Simulation summary

Si(111) capped by a monolayer of F, one on each topmost Si, etch step (*Si)3Si• + HBr(g) → (*Si)3SiBr + H(g) (the dangling bond taking Br from HBr), A = 1.15 nm² per surface cell; transition-state theory on HSE06-D3(BJ)//r2SCAN+rVV10 (remark: this method missed its lab check on barriers; semilocal DFT tends to lower or remove radicals' barriers); log10 of the rate per vacant site in s⁻¹ for barrier crossing from the gas phase, 1 Torr and 25 °C: -0.9; log10 of the rate per vacant site in s⁻¹ for barrier crossing from the gas phase, 1 Torr and 250 °C: 1.3; log10 of the rate per vacant site in s⁻¹ for barrier crossing from the gas phase, 1 Torr and 600 °C: 2.6; log10 of the rate coefficient in s⁻¹ for crossing the activation barrier from the adsorbed state, 25 °C: 3.5; log10 of the rate coefficient in s⁻¹ for crossing the activation barrier from the adsorbed state, 250 °C: 7.7; log10 of the rate coefficient in s⁻¹ for crossing the activation barrier from the adsorbed state, 600 °C: 10.0